formula	space group	case	theory	remark	result
bare Ir(111)	-	ordered monolayer of the phosphonic acid C12H11O3P (R-PO(OH)2 → RPO3H* + ½ H2, R = biphenyl-4-yl)	optB88-vdW on rev-vdW-DF2 geometries	not checked against measurements; a thicker slab probably binds a little more strongly; a small difference, which magnifies errors	differential reaction energy per molecule from 3.93 to 4.49 molecules/nm² (negative = favorable) -0.4 eV; differential reaction energy per molecule from 4.49 to 5.24 molecules/nm² (negative = favorable) -1.6 eV
amorphous gallium zinc oxide with an atomic Ga:Zn ratio of 2:1	-	O atom (bonded to 2 Ga and 1 Zn; 2.82 Å from the defect) at an O vacancy holding one H (charge +1; as H on metal; the missing O was bonded to 3 Ga; nearest metals Ga at 1.6 Å, Ga at 2.7 Å, Ga at 3.2 Å, Ga at 3.4 Å and Zn at 3.4 Å)	LAK on r²SCAN geometries	such values missed their lab check; a learned potential made the glass	C_Q(¹⁷O) 4.66 MHz
bare Au(111)	-	ordered monolayer of the alkyne C14H26 (R-C≡CH → RCC* + ½ H2, R = dodecyl), 5.49 molecules per nm², 2 per cell	rev-vdW-DF2	this kind of calculation missed its lab check; such tilts were far too large; without the herringbone reconstruction	average inclination of the tails to the substrate normal 17.5 °
adsorbed Ta monomer on ML 1T-HfS2	-	-	r²SCAN+rVV10	-	shortest adatom–S bond length at the global-minimum site 2.34 Å; height above the topmost atom of the clean surface at the most stable adsorption site 0.79 Å; QTAIM (Bader) charge at the minimum-energy site 1.08 e; magnitude of the adatom's Hirshfeld magnetic moment (spin only) at the lowest-energy site 0.43 Bohr magnetons
ZrSi2	Cmcm	free-standing [001] nanowire (d = 1.32 nm), 30 atoms per unit cell, composition Zr10Si20, T = 300 K, transport along the wire axis	PBEsol on rescaled r²SCAN geometries	not checked against measurements	ballistic conductance at E − E_F = -0.2 eV 5.01 G₀; ballistic conductance at E − E_F = -0.1 eV 4.33 G₀; ballistic conductance at E − E_F = +0.1 eV 5.52 G₀; ballistic conductance at E − E_F = +0.2 eV 7.21 G₀
RhSi	Pnma	Hf migration by the vacancy mechanism, on Rh's site, paired with a vacancy of Rh, axes b < a < c	optB86b-vdW on r²SCAN geometries	the same calculation in r2SCAN missed its lab check; may not be converged with the cell's size; an upper bound	extrinsic diffusion activation energy (fixed vacancy concentration) 2.39 eV
an O vacancy holding one H in amorphous In-W oxide (In:W = 14:1)	-	-	r²SCAN	a learned potential made the glass; not checked against measurements; leaves out levels buried in the valence band; some of its traps are shallow in r2SCAN, and may ionise in a larger cell	standard deviation over sites of the occupied Kohn-Sham defect level, charge -1 0.33 eV
clean (110)-oriented InP surface	-	reaction Te(C2H5)2(g) → TeC2H5* + C2H5* (dissociative adsorption; TeC2H5 goes to the In atom and C2H5 to the P atom) at two bonded surface atoms (bare In and bare P), A_cell = 1.47 nm²	transition-state theory on RPBE//r²SCAN+rVV10	r2SCAN+rVV10 missed its lab check on barriers	lg(k/s⁻¹) for passage over the barrier from the adsorbed state at 400 °C 1.8; lg(k/s⁻¹) for passage over the barrier from the adsorbed state at 550 °C 4.1; lg(k/s⁻¹) for passage over the barrier from the adsorbed state at 700 °C 5.7
an extra Au atom in hydrogenated amorphous silicon carbonitride (SiCN:H) with 39% H	-	Fermi level at mid-gap	r²SCAN	not checked against measurements; the glass is a bond-switching model; no lower charge was tried	ground-state charge state -1 e
alpha-Al2O3	R-3c	C-for-O substitution paired with a C-for-O substitution, charge 0, C1 symmetry, local vibrational mode: the only one, mainly a stretch of C-C	r²SCAN	its lab check passed, but had no case like this	harmonic wavenumber ν̃ 1183 cm⁻¹; harmonic wavenumber for ¹²C → ¹³C isotopic substitution at both C sites of the defect 1137 cm⁻¹
aqueous scission of the silicon–oxygen bond in Si(OH)2F-OSi(OH)3 (a molecular model for SiO2) by H3PO4 in the presence of H3O⁺	-	3 additional explicit water molecules, 1 M preassociated etchant, associative pathway	ωB97M-V/C-PCM//B3LYP-D4	this method missed its lab check	ΔG of the reactant complex vs. separated reactants (25 °C) 17.9 kJ/mol; ΔG of TS1 for Si-O bond formation at 25 °C with respect to the separate reactants 58.7 kJ/mol; ΔG‡(TS2, H transfer) measured from the separated reactants at 25 °C 74.7 kJ/mol; Gibbs free energy of the second intermediate (adduct) relative to the separated reactants at 25 °C 61.6 kJ/mol; ΔG(TS3, Si–O cleavage) vs. separated reactants at 25 °C 62.7 kJ/mol
gas-phase ion-pair formation e⁻ + Pt(MeCp)Me2(NH2) → Pt(MeCp)Me2⁺ + NH2⁻ + e⁻	-	-	B2GP-PLYP-D3(BJ)//ωB97X-D3(BJ)	not checked against measurements	thermochemical threshold at 0 K 8.08 eV
In3AlAs4	P-43m	Cd-for-Al substitution, chemically ordered alloy	HSE06 + a hydrogenic model with r²SCAN's band mass	spin-orbit coupling matters here, and is left out; not checked against measurements	(0/−1) CTL above the VBM 0.04 eV; (0/−1) CTL below the CBM 0.99 eV
F-modified hydroxylated m-HfO2(-111) (2.3 terminal + 2.3 bridging OH/nm², 3.1 OH/nm² replaced by F)	-	recoil ejection of HfF from the surface, outward-normal kick to the whole HfF group incl. shared ligands, 6 Hf-O and 1 F-Hf bonds to the surface, Hf 2.66 Å below the highest atom, 1.31 nm² cell, 0 K, one trajectory, 22.49 eV recoil, departing fragment = kicked atoms plus ligands that stayed on them, minus any that broke away	r²SCAN molecular dynamics	may be off, as the trajectory didn't conserve energy well	out-of-plane kinetic energy of the departing fragment at 100.3 fs 6.82 eV; out-of-plane kinetic energy of the departing fragment at 121.3 fs 4.91 eV; out-of-plane kinetic energy of the departing fragment at 145.3 fs 3.59 eV; out-of-plane kinetic energy of the departing fragment at 173.8 fs 3.04 eV; out-of-plane kinetic energy of the departing fragment at 200.8 fs 3.51 eV; out-of-plane kinetic energy of the departing fragment at 229.3 fs 3.07 eV
reaction AlH3(N(CH3)3)* → AlH3* + N(CH3)3* on Al-terminated θ-CuAl2(001) precovered with 3.3 (Cp) per nm²	-	slab cell with a surface area of 1.83 nm²	harmonic transition-state theory on rev-vdW-DF2	this method missed its lab check on clean surfaces' barriers; the surface itself rearranges; an adsorbed state may be short-lived; the barrier may be far too high, as the path may not begin at the reactant's lowest pose; the saddle has no imaginary mode on a rigid slab; the layer rearranges into a higher form than its reference, and a lower one may exist; the search may have missed a lower arrangement of the layer; may be too fast, as any rise to the separated fragments isn't counted	log10 k_fwd (s⁻¹) at 200 °C 3.8; log10 k_fwd (s⁻¹) at 300 °C 5.5; log10 k_fwd (s⁻¹) at 400 °C 6.6
a shorted capacitor of polar (Pca21) Hf0.5Zr0.5O2 (001) between Si-ended CoSi2(001) electrodes	-	8 cation planes thick, ordered alloy, fluorite-type CoSi2 strained to fit the film, abrupt single-domain model, polarization counted from cubic fluorite, with 1/2 F added for each outermost cation at its top interface, polarized toward the top interface	LDA on r²SCAN+rVV10 geometries	not checked against measurements; the electrode is strained by up to 5.1%	internal electric field along the film normal (positive along the polarization) 0.2 MV/cm